{"formula": "ZrMo6P4", "sg": "P-6m2, hexagonal", "xc": "GGA-PBEsol", "density of electronic states g(E) within roughly 0.4 eV on either side of the Fermi level [states/eV per atom]": 0.696}
{"formula": "CrFe8Ge3", "sg": "C2, monoclinic", "case": "distant pair", "xc": "r²SCAN", "density of electronic states g(E) within roughly 0.4 eV on either side of the Fermi level [states/eV per atom]": 0.555, "spin polarization near the Fermi level [%]": -10.81, "cell spin magnetic moment [μ_B]": 38.68, "highest spin magnetic moment among all atomic sites [μ_B]": 2.548}
{"formula": "Ti3Ge", "sg": "Pm-3n, cubic", "case": "substitutional Sb on the Ge site, 1/8 substitution", "xc": "r2SCAN+rVV10+SOC", "density of electronic states g(E) within roughly 0.4 eV on either side of the Fermi level [states/eV per atom]": 1.318}
{"formula": "EuPtGe", "sg": "P2_13, cubic", "xc": "GGA-PBEsol", "density of electronic states g(E) within roughly 0.4 eV on either side of the Fermi level [states/eV per atom]": 2.675, "spin polarization near the Fermi level [%]": 89.65, "highest spin magnetic moment among all atomic sites [μ_B]": 6.769}
{"formula": "Al2Si2P3Br3", "sg": "P31m, trigonal", "case": "two-dimensional crystal, thickness of 2 layers", "xc": "sX-LDA", "computed min. direct gap [eV]": 2.716}
{"formula": "Al3In5O12", "sg": "Imm2", "xc": "SevenNet-0 (machine-learned potential)", "B0 [GPa]": 144}
{"formula": "lithium hexafluoroplatinate(IV)", "sg": "P4_2/mnm, tetragonal", "case": "neutral H in an interstitial position, cell size N_atoms = 36", "xc": "r²SCAN", "cell spin magnetic moment [μ_B]": 1, "highest spin magnetic moment among all atomic sites [μ_B]": 0.311}
{"formula": "CsAcTe2", "sg": "R-3m, rhombohedral", "case": "(11-20)-oriented surface, d_slab = 9.7 Å", "xc": "HSE", "surface energy γ [J/m^2]": 0.41}
{"formula": "Ga2Al3P4As", "sg": "Imm2", "case": "(010) surface, 5.8 Å film", "xc": "MS1", "remark": "doubtful: the cell isn't fully relaxed", "ionisation energy [eV]": 5.70}
{"formula": "Mg2Ir2LiZn3", "sg": "C222, orthorhombic", "xc": "TM", "formation energy per atom [eV per atom]": -0.22}
{"formula": "InAuCuBi", "sg": "P3m1, trigonal", "xc": "r²SCAN", "unit-cell parameter a [Å]": 4.355, "c lattice constant [Å]": 5.322}
{"formula": "YZr2Ga", "sg": "Cmcm, orthorhombic", "xc": "r²SCAN", "unit-cell parameter a [Å]": 4.312, "length of lattice vector b [Å]": 20.71, "c lattice constant [Å]": 4.243, "D_calc [g/cm3]": 5.978, "average distance from each atom to its closest neighbor [Å]": 3.006, "minimum atomic pair distance r_min [Å]": 2.982}